When SrMgIn₂O₅ (space group Pbam) is calculated with r²SCAN, the volumetric mass density is 6.00 g cm⁻³, the decomposition energy (negative if stable) is 89 meV per atom and the cohesive energy of the solid is 4.82 eV/atom. When CaAgCuCl₄ (space group Pnma) is calculated with r²SCAN, the volumetric mass density is 3.36 g cm⁻³, the decomposition energy (negative if stable) is 49 meV per atom and the cohesive energy of the solid is 3.49 eV/atom.